Simulation summary

Hf2GeSiO8 (space group I-4m2) | PBE (remark: doubtful: it includes the strain energy of another functional's geometry) | E$_{f}$ -2.89 eV per atom
rhombohedral sodium metaniobate (space group R3c) | MACE-MPA-0 (machine-learned potential) | E$_{f}$ -2.59 eV per atom; vs measured: NaNbO3 (Pbcm): formation enthalpy = -2.7277 eV/atom (298 K)
VGe2Sb (space group P3m1) | r2SCAN+D3(BJ) | E$_{f}$ 0.32 eV per atom
Sn2SiGeTe8 (space group Pmmm) | LAK (remark: doubtful: it includes the strain energy of another functional's geometry) | E$_{f}$ 0.31 eV per atom
MnCoTi$_{2}$O$_{6}$ (space group R3) | PBEsol | E$_{f}$ -2.33 eV per atom
Ga6P4AsSb (space group Cm) | SevenNet-0 (machine-learned potential) | E$_{f}$ -0.34 eV per atom
Sn$_{2}$CTe$_{6}$ (space group C222) | RPBE (remark: doubtful: it includes the strain energy of another functional's geometry) | E$_{f}$ 0.36 eV per atom
Mn3PtRu2Sb3 (space group P3m1) | PET-OMat-S (machine-learned potential) | E$_{f}$ -0.09 eV per atom